First-principles data

At the DFT (r2SCAN) level, Pd6Co2FeMn (P21/m, #11) (on the lattice of MnFeCo2Ni6) shows a DOS near E_F (about ±0.4 eV) of 0.587 states/eV per atom, a spin polarization around the Fermi energy of -49.66 % and a largest on-site spin moment of 3.710 Bohr magnetons. At the DFT (PBEsol) level, SnAg4Pd2Mg8Si (C2/m, #12) (at 9 GPa) shows a DOS near E_F (about ±0.4 eV) of 0.271 states/eV per atom. According to r2SCAN+rVV10, MoVTi2Te8 (Pmm2, #25) has a DOS near E_F (about ±0.4 eV) of 0.439 states/eV per atom, a spin polarization around the Fermi energy of -8.80 % and a largest on-site spin moment of 1.344 Bohr magnetons. According to HSE06+D3(BJ), AsO2 (Pmna, #53) (at 6 GPa) has a DOS near E_F (about ±0.4 eV) of 0.007 states/eV per atom. At the hybrid DFT (HSE06) level, Zn4IrMn (C2/m, #12) shows a DOS near E_F (about ±0.4 eV) of 0.168 states/eV per atom and a largest on-site spin moment of 4.301 Bohr magnetons. At the optB86b-vdW level, Pd2SeS3 (P21) shows a DOS near E_F (about ±0.4 eV) of 0.163 states/eV per atom. According to GFN1-xTB (tight binding), Magnéli phase Ti9O17 (+2% biaxial strain in the (010) plane, other dimensions held) has a DOS near E_F (about ±0.4 eV) of 0.939 states/eV per atom, an elastic strain energy of 7.214 meV atom⁻¹ and an average in-plane normal stress (+ tensile, − compressive) of 5.665 GPa. At the DFT (r2SCAN) level, Zr2VAl3 (R-3m) (spins alternating (10-11) planes) shows a DOS near E_F (about ±0.4 eV) of 0.701 states/eV per atom and a largest on-site spin moment of 1.360 Bohr magnetons.